GGA-PBEsol predicts that Al3V3N8 [P-6] (on the lattice of Ga3V3N8) has a mean nearest-neighbor separation of 1.791 angstrom and an average Al-site bond length (4 nearest neighbors) of 1.898 angstrom.

GGA-PBEsol predicts that ZnCuO2 [P4/mmm] has a mean nearest-neighbor separation of 2.107 angstrom, a length of lattice vector a of 2.989 angstrom, a c-axis length of 4.214 angstrom and an average Cu-site bond length (6 nearest neighbors) of 2.111 angstrom.

r²SCAN gives Zn4TeSSe2 [P3m1] (+2% biaxial strain parallel to (0001), zero out-of-plane strain) a mean nearest-neighbor separation of 2.461 angstrom, a min. Te–1NN distance of 2.589 angstrom and a distance from tellurium to the furthest atom in its first coordination sphere of 2.662 angstrom.

GGA-PBE gives TiNbCN [P3m1] (on the lattice of TiMoCN) a mean nearest-neighbor separation of 2.175 angstrom and an average Nb-site bond length (6 nearest neighbors) of 2.207 angstrom.

GGA-PBEsol predicts that Au3CuBi4 [P2/m] (using the Au3CuSn4 cell parameters) has a mean nearest-neighbor separation of 2.728 angstrom and an average Bi-site bond length (6 nearest neighbors) of 2.821 angstrom.

GGA-PBEsol gives ABW-type CsAlSiO4 (+2.4% [010]/[001] shear strain) a mean nearest-neighbor separation of 1.853 angstrom, a min. Al–1NN distance of 1.742 angstrom and a distance from aluminum to the furthest atom in its first coordination sphere of 1.774 angstrom.

GGA-PBE gives rosiaite-type strontium metaantimonate (+3% biaxial strain parallel to (0001), zero out-of-plane strain) a mean nearest-neighbor separation of 2.118 angstrom, a min. Sr–1NN distance of 2.650 angstrom and a distance from strontium to the furthest atom in its first coordination sphere of 2.650 angstrom.

GGA-PBE predicts that NbVP2 [Imm2] (-4.5% biaxial strain parallel to (001), zero out-of-plane strain) has a mean nearest-neighbor separation of 2.367 angstrom, a min. V–1NN distance of 2.335 angstrom and a distance from vanadium to the furthest atom in its first coordination sphere of 2.359 angstrom.

r²SCAN predicts that HfZr2TiO8 [I-42m] (+1.5% [110] uniaxial strain, lateral dimensions fixed) has a mean nearest-neighbor separation of 1.988 angstrom, a min. Ti–1NN distance of 1.853 angstrom and a distance from titanium to the furthest atom in its first coordination sphere of 1.871 angstrom.

GGA-PBEsol gives ordered Ge0.25Si0.75O2 [C2] (+2% biaxial strain parallel to (001), zero out-of-plane strain) a mean nearest-neighbor separation of 1.644 angstrom, a min. O–1NN distance of 1.629 angstrom and a distance from oxygen to the furthest atom in its first coordination sphere of 1.762 angstrom.

GGA-PBE predicts that Na2ZnGe [Cmcm] (+2.4% [010]/[100] shear strain) has a mean nearest-neighbor separation of 2.799 angstrom, a min. Zn–1NN distance of 2.451 angstrom and a distance from zinc to the furthest atom in its first coordination sphere of 2.759 angstrom.

GGA-PBE predicts that ZrTi2MoN4 [R3m] (+2.25% [0001]/[1-100] shear strain) has a mean nearest-neighbor separation of 2.148 angstrom, a min. Zr–1NN distance of 2.233 angstrom and a distance from zirconium to the furthest atom in its first coordination sphere of 2.274 angstrom.

GGA-PBEsol gives SrCaZr2O6 [I-42m] (+2% uniaxial strain along [001], other dimensions held) a mean nearest-neighbor separation of 2.187 angstrom, a min. O–1NN distance of 2.087 angstrom and a distance from oxygen to the furthest atom in its first coordination sphere of 2.113 angstrom.

r²SCAN gives SnGeSi2O8 [Immm] (using the TiGeSi2O8 cell parameters) a mean nearest-neighbor separation of 1.799 angstrom and an average Sn-site bond length (6 nearest neighbors) of 1.977 angstrom.

GGA-PBE gives In8PAs7 [R3] (+1.5% uniaxial strain along [1-100], other dimensions held) a mean nearest-neighbor separation of 2.643 angstrom, a min. As–1NN distance of 2.652 angstrom and a distance from arsenic to the furthest atom in its first coordination sphere of 2.755 angstrom.

GGA-PBEsol gives In2Al2P3Sb [Cmm2] (using the In2Ga2P3Sb cell parameters) a mean nearest-neighbor separation of 2.466 angstrom and an average Al-site bond length (4 nearest neighbors) of 2.455 angstrom.

DFT-LDA gives indium arsenate (InAsO4) [Cmcm] (remark: doubtful) a mean nearest-neighbor separation of 1.749 angstrom and an average As-site bond length (4 nearest neighbors) of 1.690 angstrom.

GGA-PBE predicts that PdAuPb8 [C222] (using the PdAuSn8 cell parameters) has a mean nearest-neighbor separation of 2.847 angstrom and an average Pb-site bond length (4 nearest neighbors) of 2.996 angstrom.

GGA-PBEsol predicts that In4AlGaAs2Sb4 [Cm] (+1% biaxial strain parallel to (010), zero out-of-plane strain) has a mean nearest-neighbor separation of 2.630 angstrom, a min. Al–1NN distance of 2.565 angstrom and a distance from aluminum to the furthest atom in its first coordination sphere of 2.677 angstrom.

GGA-PBE gives Fe3Co3S8 [R-3m] (+3% biaxial strain in the (0001) plane, other dimensions held) (remark: doubtful) a mean nearest-neighbor separation of 2.208 angstrom, a min. S–1NN distance of 2.149 angstrom and a distance from sulfur to the furthest atom in its first coordination sphere of 2.345 angstrom.

GGA-PBEsol predicts that Cs2TiCl6 [Fm-3m] (on the lattice of Cs2ZrCl6) has a mean nearest-neighbor separation of 2.644 angstrom and an average Ti-site bond length (6 nearest neighbors) of 2.345 angstrom.

GGA-PBE predicts that InGaPSb [P3m1] (+1.6% biaxial strain in the (0001) plane, other dimensions held) has a mean nearest-neighbor separation of 2.621 angstrom, a min. P–1NN distance of 2.590 angstrom and a distance from phosphorus to the furthest atom in its first coordination sphere of 2.590 angstrom.

DFT-LDA predicts that TaNbO5 [Pm] (+2% uniaxial strain along [001], other dimensions held) (remark: doubtful) has a mean nearest-neighbor separation of 1.897 angstrom and a min. O–1NN distance of 1.849 angstrom.

GGA-PBEsol predicts that PZT 50/50 (Pb2ZrTiO6) [Pmm2] (+4.5% (001) biaxial strain) (remark: doubtful: the cells may differ in a second way, such as a distortion that only some of them made, so their differences needn't come from the stated change) has a mean nearest-neighbor separation of 2.037 angstrom, a min. Ti–1NN distance of 1.766 angstrom, a distance from titanium to the furthest atom in its first coordination sphere of 2.073 angstrom and a perpendicular strain ε⊥ along the (001) normal of -6.644 %.